Within HISS, O vacancy near the amorphous Al2O3/amorphous InGaZn4O7 interface (0.1 Å into the amorphous Al2O3 from interface 1, total charge +2, reaction: H in the O vacancy + H on a nearby anion → the vacancy + H2) (remark: one path at one site in one model; an end point may not be fully relaxed; more than one step, with one saddle converged; not checked against measurements) is found to have an Ea,rev of 0.28 eV. Within r2SCAN, shear displacement of 1/2[1-10] across the (111) slip plane in zinc selenide in F-43m, No. 216 (shuffle plane, 3% compression along the slip-plane normal, work done against that constant stress included) (remark: not checked against measurements) is found to have a γus (normal relaxation only) of 878 mJ/m², a normalised shear displacement at the peak of the γ-line, out-of-plane relaxation only of 0.5 and an ideal shear strength (atoms relaxed only normal to the slip plane) of 7.43 GPa. B-doped Si (Fd-3m, 9.2×10²⁰ cm⁻³, 1.85 at.% substitutional B) (neutral dopants in a periodic supercell, undoped r2SCAN lattice parameters, without SOC) was studied in HSE06 on r2SCAN geometries (remark: this method missed its lab check), where its theoretical change in Eg with doping (host-like valence edge to host-like conduction edge) equals -0.051 eV. an isolated pair of neutral Cd atoms (lowest electronic state found, classical scattering by the repulsive part of the potential, by centre-of-mass energy) was studied in scalar-relativistic CCSD(T) (remark: not checked against measurements), where its σm at 100 eV equals 5.47 Å². a 4-layer stack of InSe in AbbA CaaC AbbA BccB stacking (atomic planes listed from the bottom, A/B/C for anions and a/b/c for cations) was studied in HSE06 on r2SCAN+rVV10 geometries (remark: not checked against measurements), where its mean electrostatic potential at the atomic positions in layer 2 referenced to that in layer 1 (bottom layer counted first) equals 13.3 mV, its mean electrostatic potential at the atomic positions in layer 3 referenced to that in layer 2 (bottom layer counted first) equals 0.3 mV and its mean electrostatic potential at the atomic positions in layer 4 referenced to that in layer 3 (bottom layer counted first) equals -12.8 mV. Sc/F co-substituted polar orthorhombic ZrO2, Sc at 3.12% of the cation sublattice and F at 1.56% of the anion sublattice (zero external stress, one Zr31ScO63F SQS supercell, one domain, index 1 for the long axis and 3 for the polar axis, pointing along P relative to fluorite) was studied in PBEsol (remark: not checked against measurements), where its elastic constant C44 equals 81 GPa, its elastic constant C55 equals 84 GPa and its elastic constant C66 equals 119 GPa. SiHOC(CH3)(CHC(CH3)(O)) adsorbed on Rh(211) was studied in rev-vdW-DF2 (remark: a bond is so stretched that an adsorbate may be little more than its pieces; some starts fell apart, so it may be short-lived), where its smallest bond length between O of the adsorbate and Rh of the surface equals 2.11 Å, its smallest bond length between C of the adsorbate and Rh of the surface equals 2.17 Å, its smallest bond length between Si of the adsorbate and Rh of the surface equals 2.32 Å, its smallest bond length between H of the adsorbate and Rh of the surface equals 1.65 Å, its max. C-C bond length (adsorbate) equals 1.51 Å and its longest C-O bond length in the adsorbate equals 1.39 Å. Zirconium on the aluminum site in wurtzite aluminum nitride (charge state +1, free-carrier scattering neglected, defect concentration 1 × 10²⁰ cm⁻³) was studied in r2SCAN + T-matrix and Boltzmann transport (remark: this method missed its lab check on dopants that give free carriers; the defect's scattering is probably a little low), where its mean phonon-defect scattering rate at 2 THz (force-constant perturbation only) equals 0.46 ns⁻¹, its mean phonon-defect scattering rate at 3 THz (force-constant perturbation only) equals 2.6 ns⁻¹, its mean phonon-defect scattering rate at 4 THz (force-constant perturbation only) equals 10 ns⁻¹, its mean phonon-defect scattering rate at 6 THz (force-constant perturbation only) equals 91 ns⁻¹, its mean phonon-defect scattering rate at 8 THz (force-constant perturbation only) equals 65 ns⁻¹ and its mean phonon-defect scattering rate at 12 THz (force-constant perturbation only) equals 26 ns⁻¹. the reaction SiI2CH2CHCH2* → CH2CHCH2* + SiI2* on Si-terminated IrSi(011) (axes b < a < c) was studied in harmonic transition-state theory on r2SCAN+rVV10//rev-vdW-DF2 (remark: the same calculation in rev-vdW-DF2 missed its lab check on barriers), where its log10 of the forward rate constant in s⁻¹ at 200 °C equals -1.8, its log10 of the forward rate constant in s⁻¹ at 300 °C equals 1.0, its log10 of the forward rate constant in s⁻¹ at 400 °C equals 3.0 and its log10 kb (s⁻¹ per site, unit coverages) at 300 °C equals -3.5. SrZnSi in P6_3/mmc, No. 194 (after r2SCAN structural relaxation) was studied in PBEsol, where its ballistic conductance per unit area across the (0001) plane equals 0.0758 ×10¹⁵ S/m², its ballistic conductance per unit area across the (10-10) plane equals 0.169 ×10¹⁵ S/m², its ballistic conductance per unit area across the (11-20) plane equals 0.170 ×10¹⁵ S/m² and its ballistic conductance per unit area across the (10-11) plane equals 0.161 ×10¹⁵ S/m². Within RPBE//rev-vdW-DF2, *AlH(CH3)2I + *TaI4 → *Ta(CH3)I4 + *AlH(CH3)I on Al-terminated Al3Ta(110) (remark: this method puts whole depositions too far uphill) is found to have a ΔE_rxn (species adsorbed separately) of 0.77 eV. Within r2SCAN, diffusion of interstitial hydrogen in zincblende SiGe (an ordered alloy, path: the lowest for long-range travel, charge -1) (remark: not checked against measurements) is found to have a minimum eigenvalue of ΔPij = Pij(saddle) − ⟨Pij(ground state)⟩, averaged over orientations, P being the elastic dipole tensor (positive for expansion) of -5.3 eV, an intermediate principal value of the saddle-point elastic dipole tensor relative to the orientation-averaged ground state (positive = expansive) of 2.5 eV and a largest principal value of the saddle-point elastic dipole tensor relative to the orientationally averaged ground-state dipole tensor (positive for lattice expansion) of 2.5 eV. Within r2SCAN on r2SCAN+rVV10 geometries, an F atom (bonded to Hf; one of 2 alike) of intact adsorbed HfF4 on OH-terminated m-HfO2(-111) (terminal OH: 2.3 nm⁻², bridging OH: 2.3 nm⁻²) (coverage 0.76 × 10¹⁴ cm⁻²) is found to have an initial-state Bader charge of F (no core hole) of -0.69 e, a Q_Bader of F (final state, incl. core-hole charge) of 0.05 e, a screening electrons gained by the adsorbate with the core hole (Bader count, which overstates charge transfer) of 0.20 and an initial-state F 1s CLS range over like atoms (max − min) of 0.25 eV. the acid ionization [Ru(OH)3(H2O)3](aq) ⇌ H⁺(aq) + [Ru(OH)4(H2O)2]⁻(aq) was studied in ωB97M-V/C-PCM//B3LYP-D4 with no outer waters and a literature proton hydration energy (remark: the same calculation in ωB97M-V/SMD missed its lab check), where its pK_a at 25 °C equals 12.8. an isolated system of one neutral helium atom and one neutral molybdenum atom (lowest state found, E(AB) − E(A) − E(B)) was studied in scalar-relativistic LDA (remark: not checked against measurements), where its potential energy of interaction with the atoms 1.3 Å apart equals 4.980 eV, its potential energy of interaction with the atoms 1.4 Å apart equals 3.365 eV, its potential energy of interaction with the atoms 1.5 Å apart equals 2.401 eV, its potential energy of interaction with the atoms 1.6 Å apart equals 1.650 eV, its potential energy of interaction with the atoms 1.8 Å apart equals 0.784 eV and its potential energy of interaction with the atoms 2 Å apart equals 0.405 eV. Within rev-vdW-DF2, substitutional Pd on the Se site in a freestanding pentagonal PdSe2 monolayer is found to have a ground-state charge for electron chemical potential at midgap of 0.00 e.